First-principles data

formula & system & functional & remark & result \\
\hline
the reaction RuO2* → RuO* + O* on Ru(0001) precovered with 3.9 CO per nm² & 1.02 nm² cell & optB88-vdW//rev-vdW-DF2 & the same calculation in rev-vdW-DF2 missed its lab check on clean surfaces' barriers & transition-state energy relative to the adsorbed reactant 0.50 eV; transition-state energy relative to the separately adsorbed products 0.96 eV \\
the reaction cyclo[CCHCHCHCHCH]* → cyclo[CCCHCHCHCH]* + H* on Mo(110) & - & rev-vdW-DF2 & this method missed its lab check & transition-state energy relative to the adsorbed reactant 0.86 eV \\
Ir(cyclo[C(CH$_{2}$)CHCHCHCH])(chd)* → Ir(chd)* + cyclo[C(CH$_{2}$)CHCHCHCH]* on Ir(111) & chd: 1,3-cyclohexadiene & r2SCAN+rVV10//rev-vdW-DF2 & the same calculation in rev-vdW-DF2 missed its lab check & transition-state energy relative to the adsorbed reactant 0.35 eV \\
the reaction CCHCHC* → 2 CHC* on Si-terminated NbSi2(10-12) & - & r2SCAN+rVV10//rev-vdW-DF2 & the same calculation in rev-vdW-DF2 missed its lab check & transition-state energy relative to the adsorbed reactant 1.69 eV \\
the reaction CH3NH* → CH3* + NH* on Si-terminated C49-TiSi2(021) (axes a < c < b) & - & rev-vdW-DF2 & this method missed its lab check & transition-state energy relative to the adsorbed reactant 2.25 eV \\
CH$_{3}$C(CH)NH* → CH$_{3}$C(CH)N* + H* on Al/Ni-terminated NiAl(110) & - & RPBE//rev-vdW-DF2 & - & transition-state energy relative to the adsorbed reactant 1.64 eV \\
H–acac bond cleavage in adsorbed Hacac to give acac* and H* on the (111) face of Rh & Hacac: acetylacetone (enol), acac: acetylacetonate & r2SCAN+rVV10//rev-vdW-DF2 & the same calculation in rev-vdW-DF2 missed its lab check; the slab's lower magnetic state isn't used & transition-state energy relative to the adsorbed reactant 0.82 eV; E$_{TS}$ relative to the gas-phase reactant -1.25 eV \\
reaction Al(acac)(CH3)* → Al(acac)* + CH3* on Cu(111) & acac: acetylacetonate & r2SCAN+rVV10//rev-vdW-DF2 & the same calculation in rev-vdW-DF2 missed its lab check & transition-state energy relative to the adsorbed reactant 1.11 eV \\
chain-breaking step C6* → CCCC* + C2* on the Ni/Si-terminated NiSi(111) slab & chain-C6: a chain of bare carbon atoms & RPBE//rev-vdW-DF2 & the surface itself rearranges; the saddle has no imaginary mode on a rigid slab; the barrier may be too low, as DFT didn't follow the whole path & transition-state energy relative to the adsorbed reactant 1.10 eV \\